Calculations on silver incorporated on the aluminum sublattice in AlN (charge -1, spin 1/2, about C3v symmetry, nucleus: Al with 4 N at 1.86 to 1.91 Å, 1.86 Å from the atom with the most spin, mean of 3 alike) with PBEsol on HSE06 geometries yield a ²⁷Al quadrupolar coupling constant of 3.93 MHz and an integrated spin magnetization in the atom's Voronoi volume of 0.002 electrons.